Al(N(CH3)2)F* → AlF* + N(CH3)2* on the Al/Ru-terminated RuAl(110) surface by r²SCAN+rVV10//rev-vdW-DF2 (remark: the same calculation in rev-vdW-DF2 missed its lab check; the slab's lower magnetic state isn't used) -> forward activation barrier from the adsorbed reactant 0.42 eV
the reaction C2H2* → 2 CH* on Si-terminated HfSi(210) (axes b < c < a) by r²SCAN+rVV10//rev-vdW-DF2 (remark: the same calculation in rev-vdW-DF2 missed its lab check) -> forward activation barrier from the adsorbed reactant 1.32 eV, transition-state level on the energy profile, with the gas-phase reactant as zero -1.25 eV
elementary step MoO2Br2* → MoOBr2* + O* on tetragonal MoSi2(112) (Si termination) with N(CH3)2 pre-adsorbed at 4.0 per nm², 1.24 nm² cell by r²SCAN+rVV10//rev-vdW-DF2 (remark: the same calculation in rev-vdW-DF2 missed its lab check on clean surfaces' barriers; the surface itself rearranges) -> forward activation barrier from the adsorbed reactant 0.30 eV, change in apparent activation energy relative to the clean surface, both measured from the gas phase 0.43 eV
CH2N(a) → HCN(a) + H(a) on the Al-terminated (100) face of NiAl by r²SCAN+rVV10//rev-vdW-DF2 (remark: the same calculation in rev-vdW-DF2 missed its lab check; the barrier may be too low, as DFT didn't follow the whole path) -> forward activation barrier from the adsorbed reactant 0.67 eV
reaction CH3* → CH2* + H* on Si-terminated CoSi2(111) precovered with 5.4 CH3 per nm², 1.12 nm² cell by optB88-vdW//rev-vdW-DF2 (remark: the same calculation in rev-vdW-DF2 missed its lab check on clean surfaces' barriers; the surface itself rearranges; the layer rearranges into a lower form than its reference; counts from the reactant's rearranged layer) -> forward activation barrier from the adsorbed reactant 1.08 eV
reaction Co(acac)2* → Co(CH3C(O)CHC(CH2)O)(acac)* + H* on Co/Si-terminated CoSi(100) precovered with 6.4 Cl per nm², 1.56 nm² cell, acac: acetylacetonate by r²SCAN+rVV10//rev-vdW-DF2 (remark: the same calculation in rev-vdW-DF2 missed its lab check on clean surfaces' barriers; the energy of spin polarization is rev-vdW-DF2's; the slab's lower magnetic state isn't used; may be off by tenths of an eV, from the treatment of spin; may be bound too weakly, as this method favours another spin) -> forward activation barrier from the adsorbed reactant 1.33 eV
H abstraction from N2H4* forming NH2NH* and H* on Ru(10-15) functionalized with 1.8 acac per nm², 1.69 nm² cell, acac: acetylacetonate by RPBE//rev-vdW-DF2 -> forward activation barrier from the adsorbed reactant 1.06 eV, activation barrier for the back reaction starting from separately adsorbed products 1.08 eV
dissociation of adsorbed CH3N(CH3)CH2C(CH2)O into adsorbed CH3N(CH3)CHC(CH2)O and H on Ni/Si-terminated NiSi(010) (b < a < c setting) by rev-vdW-DF2 (remark: this method missed its lab check) -> forward activation barrier from the adsorbed reactant 0.68 eV
HCOOH(ads) → HCOO(ads) + H(ads) on Mo(110) at an I precoverage of 5.3 nm⁻², 1.12 nm² cell by rev-vdW-DF2 (remark: this method missed its lab check on clean surfaces' barriers; the layer rearranges into a higher form than its reference, and a lower one may exist) -> forward activation barrier from the adsorbed reactant 0.30 eV, activation barrier for the back reaction starting from separately adsorbed products 1.43 eV, change in apparent activation energy relative to the clean surface, both measured from the gas phase 0.55 eV
CH3CC(a) → CH2CC(a) + H(a) on the Al-terminated (10-11) face of Ni2Al3 by optB88-vdW//rev-vdW-DF2 (remark: the same calculation in rev-vdW-DF2 missed its lab check) -> forward activation barrier from the adsorbed reactant 1.12 eV
breakdown of Hf(NH)I already adsorbed on Hf/N-terminated HfN(100) into HfI* and NH* by optB88-vdW//rev-vdW-DF2 (remark: the same calculation in rev-vdW-DF2 missed its lab check; the saddle is mainly another motion than the bond's breaking) -> forward activation barrier from the adsorbed reactant 2.79 eV
reaction Ru(CO)4* → Ru(CO)3* + CO* on Ru/Si-terminated CsCl-type RuSi(110) precovered with 4.1 CO per nm², 0.97 nm² cell by rev-vdW-DF2 (remark: this method missed its lab check on clean surfaces' barriers; it may split as it lands; the barrier may be too high, as the path starts above the reactants' lowest state; the saddle has no imaginary mode on a rigid slab) -> forward activation barrier from the adsorbed reactant 0.30 eV